r2SCAN+rVV10 run on monoclinic (P21/c) ZrO₂ with Y on 12.5% and Ce on 6.25% of cation sites and compensating vacancies on 3.12% of O sites, stress-free, one quasi-random Zr26Y4Ce2O62 cell finished: Q_Bader(Y), mean = 2.25 e, Q_Bader(Zr), mean = 2.67 e, Q_Bader(Ce), mean = 2.40 e, Q_Bader(O), mean = -1.34 e
r2SCAN+rVV10 run on monoclinic ZrO₂ (space group P21/c) in which yttrium substitutes for 12.5% of the cations, filling one by one consecutive cation layers normal to b of the polar phase, and 3.12% of the oxygen sites are left empty to compensate, stress-free, Zr28Y4O62 cell finished: Q_Bader(Y), mean = 2.22 e, Q_Bader(Zr), mean = 2.68 e, Q_Bader(O), mean = -1.35 e
r2SCAN+rVV10 run on polar orthorhombic (Pca21) ZrO2 with Y on 6.25% of the cation sites, compensating vacancies on 1.56% of the O sites and uncompensated vacancies on 1.56% of the O sites, stress-free, one quasi-random Zr30Y2O62 cell finished: Q_Bader(Y), mean = 2.24 e, Q_Bader(Zr), mean = 2.65 e, Q_Bader(O), mean = -1.35 e
r2SCAN+rVV10 run on tetragonal (P42/nmc) phase of ZrO₂ doped with Y on 6.25% of cation sites, with 1.56% of the O sites vacant for charge compensation, clamped to the polar phase's (111) plane at +2% biaxial strain, in its own lowest orientation, one quasi-random Zr30Y2O63 cell (remark: the tetragonal cell is distorted, and is tetragonal only on average) finished: Q_Bader(Y), mean = 2.26 e, Q_Bader(Zr), mean = 2.69 e, Q_Bader(O), mean = -1.35 e